Computed values

* B2 MnPd: r²SCAN (remark: not the ground state) average DOS within approximately ±0.2 eV of the Fermi level 0.455 states/eV per atom, ⟨vF⟩ 7.246 10⁵ m/s, spin polarization near EF -34.78 %, highest spin magnetic moment among all atomic sites 4.022 Bohr magnetons; vs observed: MnPd (CuAuI type, P4/mmm): ordered moment 4.4 μB (for Mn, 298 K, neutron diffraction)
* sinoite (disilicon dinitride oxide), external pressure of 4 GPa: HSE06@PBE computed minimum vertical band gap 6.816 eV